DFT results

a-SiAlON (23.6 at.% Si, 15.7 at.% Al, 40.7 at.% O and 20 at.% N) was studied in r²SCAN+rVV10 (remark: a learned potential made the glass), where its density (d) equals 2.853 g/cm3, its tensile modulus equals 151.366 GPa, its average cation coordination number equals 4.055, its average bond length equals 1.732 Å and its formation energy per atom equals -2.342 eV/atom.

Within r²SCAN+rVV10, amorphous tantalum silicon oxide (Ta0.69Si0.31O2.345) (remark: a learned potential made the glass) is found to have a mass per unit volume of 5.96 g/cm3.

Within DFT (r2SCAN), Ni-Co-P amorphous alloy (12 at.% Co and 6 at.% P, balance Ni) (remark: a learned potential made the glass; some cells are partly ordered) is found to have a mass per unit volume of 8.75 g/cm3.

Within DFT (r2SCAN), WZr amorphous alloy (remark: a learned potential made the glass) is found to have a density (d) of 11.592 g/cm3, an average coordination number of 12.627, an average bond length of 3.050 Å and a formation energy per atom of 0.230 eV/atom.

Co-P-B amorphous alloy (24 at.% P and 10 at.% B, balance Co) was studied in DFT (r2SCAN) (remark: a learned potential made the glass), where its mass per unit volume equals 7.59 g/cm3.